crystal  symmetry  case  theory  remark  result
clean (111) surface of aluminum  -  C atom (in C5H7CuO2; bonded to O and 2 C; one of 2 alike) of the adsorbed product of the step Cu(acac)2 → Cu(acac)* + acac*, adsorbed at a surface density of 0.91 × 10¹⁴ per cm²  r2SCAN ΔSCF on r2SCAN+rVV10 geometries  not checked against measurements; the product may have lower forms  carbon 1s chemical shift (initial-state part, relative to carbon bonded to 4 H in CH₄ vapour, after adding the work function of the surface without adsorbates) 4.01 eV
H₃O⁺-promoted hydrolysis of the Si–N bond of the Si3N4 model cluster Si(NH₂)₃-NH₂ in water  -  associative attack at 1 molar etchant, with 4 more water molecules included explicitly  ωB97M-V/SMD//B3LYP-D4  this method missed its lab check; ωB97M-V's Si-N barriers are far below those from measured etch rates  activation free energy at 25 °C (largest rise from the reactants or any earlier minimum) 37.9 kJ/mol; log10(k_Eyring/s⁻¹) per bond at 25 °C with 1 mol/L etchant 6.2
α-cristobalite SiO2(101) with 4.9 F per nm²  -  surface Si atom (bonded to F and 3 O, and to N of the adsorbate; 1.2 Å below the adsorbate-free surface's top heavy atom) beside intact adsorbed SiMe2(NMe2)2, coverage 0.61 per nm²  r2SCAN+rVV10  -  d_Si-F 1.63 angstrom; d_min(Si–O) 1.65 angstrom; Si-O bond length (max) 1.71 angstrom; d(Si–N_ads) 2.04 angstrom
the reactant complex of the gas-phase ligand exchange Ru(MeCp)2 + Al(CH3)3 → Ru(MeCp)(CH3) + Al(MeCp)(CH3)2  -  singlet  r2SCAN-D4//ωB97X-D3(BJ)  not checked against measurements  enthalpy minus the summed enthalpies of the isolated reactants, all at 298 K -22.7 kJ/mol
cubic BAs  F-43m  Ni on B's site, charge +1  r2SCAN + T-matrix  not checked against measurements; rough, as its electronic state depends on the k-points  lowest resonant phonon-scattering frequency, sharp or broad, from the scattering phase shifts 2.6 THz
2H-AlN  -  nitrogen self-interstitial adjacent to substitutional scandium on the aluminum site, charge +1, spin 1, about Cs symmetry, nucleus: N with 1 N at 1.26 Å, 1 Al at 1.83 Å and 1 Sc at 2.14 Å, part of the defect and with the most spin  DD-PBE0 on HSE06 geometries  -  ¹⁴N Fermi contact hyperfine constant 12.2 MHz; axial part b of the ¹⁴N hyperfine interaction (A∥ = a_iso + 2b) -12.9 MHz; quadrupolar coupling constant C_Q for nitrogen-14 -0.93 MHz; spin-up minus spin-down electron count in the atom's Voronoi cell 0.916 electrons
amorphous Si3N4 with 4.3 NH2 and 4.3 NH per nm²  -  band of the Si-N stretch of NH2 bonded to Si (mixed with the wag of NH2 bonded to Si; the lower in wavenumber of 2 such; one mode per cell) at the reacting site before the step N-H* + SiMe3(NMe2) → N-SiMe3* + HNMe2, 1.2 nm² cell  rev-vdW-DF2  not checked against measurements; one small patch, and a learned potential made the glass  I_IR per cell (E ⊥ surface) 15 km/mol
V₂N  P-31m  substitutional zinc on the nitrogen site, most favorable crystallographically distinct site  optB86b-vdW on r2SCAN geometries  not checked against measurements  E_sol(Zn) vs. bulk Zn and N₂ 7.19 eV
interstitial H near the interface of amorphous La2O3 on amorphous SiO2  -  1.6 Å into the amorphous La2O3 from interface 1, bonded to 1 La + 1 O at charge +1, bonded to 3 La at charge -1  hybrid DFT (HSE06)  one site in one model; the H stays a proton, with its electrons on the stack's own atoms; this method missed its lab check  139La isotropic hyperfine interaction at the main spin-bearing atom, charge state 0 326.5 MHz
NiGe  Pnma  MnP-type cell with c > a > b, [010] shear loading on (101), otherwise stress-free  DFT (r2SCAN)  the structure may change to another form before the highest stress  true (Cauchy) shear stress when sheared by 21% 9.90 GPa; true (Cauchy) shear stress when sheared by 21.4% 9.67 GPa; true (Cauchy) shear stress when sheared by 22.8% 8.38 GPa; true (Cauchy) shear stress when sheared by 24.5% 9.14 GPa
3C-SiC  F-43m  substitutional chlorine on the carbon site, M_tot = 1 μ_B at q = +2, M_tot = 0 μ_B at q = +1  DD-r2SCAN  such values missed their lab check  reorganisation energy λ for q = +2, starting at the q = +1 equilibrium geometry 0.13 eV; S (q = +2, from the q = +1 geometry) 1.3; energy of the effective phonon mode at charge +2, 1D configuration coordinate for the +2/+1 transition 69 meV; reorganisation energy λ for q = +1, starting at the q = +2 equilibrium geometry 0.12 eV; S (q = +1, from the q = +2 geometry) 1.3; energy of the effective phonon mode at charge +1, 1D configuration coordinate for the +2/+1 transition 67 meV
ZrSiO₄  I4₁/amd  vacant zirconium site, M_tot = 1 μ_B at q = +1, M_tot = 0 μ_B at q = 0  hybrid DFT (HSE06)  -  transition level ε(0/1+) measured from the VBM 1.09 eV; transition level ε(0/1+) measured down from the CBM 5.37 eV